Simulation summary

At the PBE level, V substituting for Nb in TaNbC (space group P3m1) (25% V) shows a N(E) within ~0.4 eV of E<sub>F</sub> of 0.409 states/eV per atom.

At the LDA level, a Ni<sub>Co</sub> center in Fe<sub>3</sub>Co (space group R-3m) (20% Ni doping) shows a N(E) within ~0.4 eV of E<sub>F</sub> of 0.950 states/eV per atom, a spin polarisation in the vicinity of the Fermi level of -13.82 %, a M<sub>tot</sub> per cell of 43.18 μ_B and a max. atomic spin moment m<sub>s</sub> of 2.379 μ_B.

At the LDA level, a neutral C-on-Si antisite (next to 1 C) in Si7C (space group P-43m) (32-atom cell) shows a N(E) within ~0.4 eV of E<sub>F</sub> of 0.111 states/eV per atom.

According to LDA, W<sub>14</sub>TaMo (space group I-42m) has a N(E) within ~0.4 eV of E<sub>F</sub> of 0.440 states/eV per atom and a mixing enthalpy with respect to P-4m2 W<sub>7</sub>Mo and P-4m2 W<sub>7</sub>Ta of -2.439 meV atom⁻¹.

At the PBEsol level, a Si<sub>Al</sub> center (12-fold site) in Pt<sub>3</sub>Zn<sub>3</sub>Al<sub>2</sub> (space group Pm) (1 in every 8 substituted) shows a N(E) within ~0.4 eV of E<sub>F</sub> of 0.286 states/eV per atom.

At the LDA level, a neutral S vacancy (5-fold site) in covellite CuS (space group P63/mmc) (36-atom cell) shows a N(E) within ~0.4 eV of E<sub>F</sub> of 0.366 states/eV per atom.

According to r2SCAN, a Hf<sub>Nb</sub> center (site 1 of 2) in Ta<sub>2</sub>Nb<sub>2</sub>AsP<sub>3</sub> (space group C2) (12.5% Hf doping) has a N(E) within ~0.4 eV of E<sub>F</sub> of 0.222 states/eV per atom.

At the RPBE level, a Fe<sub>Re</sub> center in Re<sub>2</sub>C (space group P6<sub>3</sub>/mmc) (1 in every 16 substituted) shows a N(E) within ~0.4 eV of E<sub>F</sub> of 0.299 states/eV per atom.

According to PBEsol, HfZr<sub>3</sub>CN<sub>3</sub> (space group Pmmm) has a N(E) within ~0.4 eV of E<sub>F</sub> of 0.294 states/eV per atom.

At the PBE level, a Pb<sub>Ag</sub> center in Ag<sub>2</sub>Ta<sub>2</sub>S<sub>3</sub>Te<sub>3</sub> (space group Amm2) (1 in every 6 substituted) shows a N(E) within ~0.4 eV of E<sub>F</sub> of 0.243 states/eV per atom.

At the PBE level, a Va<sub>C</sub><sup>0</sup> center (next to 4 Mo and 2 W) in WMoC (space group P2<sub>1</sub>2<sub>1</sub>2) (24-atom host supercell) shows a N(E) within ~0.4 eV of E<sub>F</sub> of 0.537 states/eV per atom.

At the PBEsol+D3(BJ) level, S substituting for P in P (space group Cmce) (1 in 24) shows a N(E) within ~0.4 eV of E<sub>F</sub> of 0.173 states/eV per atom.